Computed values

r2SCAN run on Cu5Au4Zn2 (P2/m, no. 10) finished: optical absorption per unit volume of a small spherical particle in water between 400 and 700 nm = 24 μm²/μm³, optical absorption per unit volume of a small spherical particle in water between 700 and 1350 nm = 2.1 μm²/μm³
r2SCAN run on Mg4TiRh5 (P4/mmm, no. 123) finished: optical absorption per unit volume of a small spherical particle in water between 400 and 700 nm = 18 μm²/μm³, optical absorption per unit volume of a small spherical particle in water between 700 and 1350 nm = 6.3 μm²/μm³
r2SCAN run on Mg2ZrIn (P4/mmm, no. 123) finished: optical absorption per unit volume of a small spherical particle in water between 400 and 700 nm = 18 μm²/μm³, optical absorption per unit volume of a small spherical particle in water between 700 and 1350 nm = 5.9 μm²/μm³
r2SCAN run on Sr5ZnIn4 (P4/mmm) finished: optical absorption per unit volume of a small spherical particle in water between 400 and 700 nm = 30 μm²/μm³, optical absorption per unit volume of a small spherical particle in water between 700 and 1350 nm = 7.0 μm²/μm³
r2SCAN run on NdZnIn (P63/mmc) finished: optical absorption per unit volume of a small spherical particle in water between 400 and 700 nm = 16 μm²/μm³, optical absorption per unit volume of a small spherical particle in water between 700 and 1350 nm = 7.1 μm²/μm³
r2SCAN run on Ni3Pd2Se8 (C2/m, no. 12) finished: optical absorption per unit volume of a small spherical particle in water between 400 and 700 nm = 18 μm²/μm³, optical absorption per unit volume of a small spherical particle in water between 700 and 1350 nm = 5.3 μm²/μm³
r2SCAN run on La2MgCo (P4/mmm, no. 123) finished: optical absorption per unit volume of a small spherical particle in water between 400 and 700 nm = 16 μm²/μm³, optical absorption per unit volume of a small spherical particle in water between 700 and 1350 nm = 6.0 μm²/μm³
r2SCAN run on Mg3WRh4 (P4/mmm, no. 123) finished: optical absorption per unit volume of a small spherical particle in water between 400 and 700 nm = 18 μm²/μm³, optical absorption per unit volume of a small spherical particle in water between 700 and 1350 nm = 4.7 μm²/μm³
r2SCAN run on Ir5Pd (Cmmm, no. 65) finished: optical absorption per unit volume of a small spherical particle in water between 400 and 700 nm = 7.0 μm²/μm³, optical absorption per unit volume of a small spherical particle in water between 700 and 1350 nm = 1.7 μm²/μm³
r2SCAN run on YIrH3 (Cmcm, no. 63) finished: optical absorption per unit volume of a small spherical particle in water between 400 and 700 nm = 17 μm²/μm³, optical absorption per unit volume of a small spherical particle in water between 700 and 1350 nm = 1.4 μm²/μm³
r2SCAN run on Sc2IrPtGa4 (Amm2, no. 38) finished: optical absorption per unit volume of a small spherical particle in water between 400 and 700 nm = 16 μm²/μm³, optical absorption per unit volume of a small spherical particle in water between 700 and 1350 nm = 5.5 μm²/μm³
r2SCAN run on FeNi (P-6m2, no. 187) finished: optical absorption per unit volume of a small spherical particle in water between 400 and 700 nm = 13 μm²/μm³, optical absorption per unit volume of a small spherical particle in water between 700 and 1350 nm = 4.1 μm²/μm³
r2SCAN run on La3Pt4Sn4 (Immm) finished: optical absorption per unit volume of a small spherical particle in water between 400 and 700 nm = 18 μm²/μm³, optical absorption per unit volume of a small spherical particle in water between 700 and 1350 nm = 8.7 μm²/μm³
r2SCAN run on ZrIn3 (I4/mmm) finished: optical absorption per unit volume of a small spherical particle in water between 400 and 700 nm = 9.6 μm²/μm³, optical absorption per unit volume of a small spherical particle in water between 700 and 1350 nm = 3.3 μm²/μm³
r2SCAN run on Cu2PtAl (F-43m) finished: optical absorption per unit volume of a small spherical particle in water between 400 and 700 nm = 34 μm²/μm³, optical absorption per unit volume of a small spherical particle in water between 700 and 1350 nm = 1.2 μm²/μm³
r2SCAN run on Ba3Cu2Ga2 (C2/m, no. 12) finished: optical absorption per unit volume of a small spherical particle in water between 400 and 700 nm = 29 μm²/μm³, optical absorption per unit volume of a small spherical particle in water between 700 and 1350 nm = 6.2 μm²/μm³
r2SCAN run on Pd8GaSb2 (Immm) finished: optical absorption per unit volume of a small spherical particle in water between 400 and 700 nm = 20 μm²/μm³, optical absorption per unit volume of a small spherical particle in water between 700 and 1350 nm = 4.5 μm²/μm³
r2SCAN run on Sc2AgAu4Al (R-3m, no. 166) finished: optical absorption per unit volume of a small spherical particle in water between 400 and 700 nm = 28 μm²/μm³, optical absorption per unit volume of a small spherical particle in water between 700 and 1350 nm = 2.9 μm²/μm³
r2SCAN run on Hf3TaB4 (Pm, no. 6) finished: optical absorption per unit volume of a small spherical particle in water between 400 and 700 nm = 12 μm²/μm³, optical absorption per unit volume of a small spherical particle in water between 700 and 1350 nm = 7.0 μm²/μm³
r2SCAN run on YCu8In3 (R3m, no. 160) finished: optical absorption per unit volume of a small spherical particle in water between 400 and 700 nm = 14 μm²/μm³, optical absorption per unit volume of a small spherical particle in water between 700 and 1350 nm = 3.0 μm²/μm³
r2SCAN run on HfNi5P4 (Immm) finished: optical absorption per unit volume of a small spherical particle in water between 400 and 700 nm = 18 μm²/μm³, optical absorption per unit volume of a small spherical particle in water between 700 and 1350 nm = 7.2 μm²/μm³
r2SCAN run on Ag2Zn8Al3 (P2/m) finished: optical absorption per unit volume of a small spherical particle in water between 400 and 700 nm = 6.1 μm²/μm³, optical absorption per unit volume of a small spherical particle in water between 700 and 1350 nm = 2.1 μm²/μm³
r2SCAN run on HfZrC (C2/m) finished: optical absorption per unit volume of a small spherical particle in water between 400 and 700 nm = 20 μm²/μm³, optical absorption per unit volume of a small spherical particle in water between 700 and 1350 nm = 6.6 μm²/μm³
r2SCAN run on Mg2ZnInGa (P2_1/m, no. 11) finished: optical absorption per unit volume of a small spherical particle in water between 400 and 700 nm = 8.3 μm²/μm³, optical absorption per unit volume of a small spherical particle in water between 700 and 1350 nm = 2.6 μm²/μm³